DFT results

compound, space group, case, measured, theory, remark, result
ordered TiSi0.5Ge1.5, Amm2, -, -, hybrid DFT (HSE06), -, calculated electronic band gap 0.0 eV
MgGa2Se3Te, P1, +1.5% axial strain in the [010] direction, -, hybrid DFT (HSE06), -, calculated smallest valence-to-conduction band gap at the same k-point 2.563 eV
HgInPTe, R3m, "+3% biaxial strain in the (10-10) plane, other dimensions held", -, DFT (r2SCAN), -, mean nearest-neighbor separation 2.645 angstrom; minimum first-shell coordination distance d_min of P 2.529 angstrom; maximum first-shell bond length around phosphorus 2.672 angstrom
RuSi2, Fm-3m, -, -, PBEsol+SOC, -, N(E) within ~0.2 eV of EF 0.736 states/eV per atom
PbSn3Se4, Cmmm, -, -, SG4, -, volume per atom 26 Å³/atom
BaBi2S4, Cmcm, -, -, PET-OMat-S (machine-learned potential), -, bulk modulus 52 GPa
In4GeS3, I4/mmm, -, -, HSE12, -, lowest zone-center optical phonon frequency (negative if imaginary) 45.20 cm⁻¹
YOBr, P4/nmm, -, -, DFT (r2SCAN), -, calculated smallest valence-to-conduction band gap at the same k-point 5.094 eV
GaAl2N2Sb, P21, -, -, AM05, doubtful: it includes the strain energy of another functional's geometry, formation energy -0.5 eV atom⁻¹
InAl3P2As2, Amm2, -, -, r2SCAN+SOC, -, formation energy -0.6 eV atom⁻¹
Ti4BN3, Pm-3m, -, -, r2SCAN+SOC, -, formation energy -1.6 eV atom⁻¹
MoSiGe, P3212, at 9 GPa, -, DFT (PBEsol), without LO-TO splitting, maximum zone-center phonon frequency (no LO-TO splitting) 378 cm⁻¹
B7NP6, I-4m2, "ε = -3.6% along [001], all other strain components zero", -, DFT (PBEsol), -, ΔE vs. the undeformed cell 16.60 meV atom⁻¹; uniaxial stress (tension positive) -13.77 GPa
Ba2MoZnN, P4/mmm, -, -, DFT (r2SCAN), doubtful, volume per atom 27 Å³/atom
Ba5SrO2Se4, C2/m, -, -, DFT (PBEsol), -, transverse elastic wave velocity in the polycrystal 1.853 km/s; θD from the mean sound velocity 198.8 K
zinc-blende AlSb, -, +1.6% (110) biaxial strain, "unstrained AlSb (zincblende, F-43m): smallest direct gap 2.3 eV (295 K, critical point E0, electroreflectance)", DFT-LDA, -, calculated smallest valence-to-conduction band gap at the same k-point 1.198 eV
Sr4SnSe5, R-3m, -, -, hybrid DFT (HSE06), -, formation energy -1.9 eV atom⁻¹
La2Ni3Ge, P-6m2, -0.5% (0001) biaxial strain, -, HISS+SOC, -, volume per atom 20 Å³/atom
1T-HfSe2, -, applied [1-100]–[0001] shear of +4.5%, -, MACE-MPA-0+D3(BJ) (machine-learned potential), -, ΔE vs. the undeformed cell 1.794 meV atom⁻¹; shear stress 0.508 GPa
VWIrAu, Pmmm, -, -, hybrid DFT (HSE06), -, bulk modulus 291 GPa
ordered Zr0.5Ti0.5B2, P6/mmm, superlattice with 2/2 periodicity, -, DFT (r2SCAN), -, N(E) within ~0.4 eV of EF 0.112 states/eV per atom
Ba2CrSbO6, Fm-3m, +0.75% (111) biaxial strain, -, DFT (PBEsol), -, volume per atom 13 Å³/atom
In2AlGaN3Sb, Pm, -, -, DFT-LDA, -, N(E) within ~0.4 eV of EF 0.141 states/eV per atom
CrB-type YSi, Cmcm, -, -, CHGNet 0.3.0 (machine-learned potential), without LO-TO splitting, maximum zone-center phonon frequency (no LO-TO splitting) 238 cm⁻¹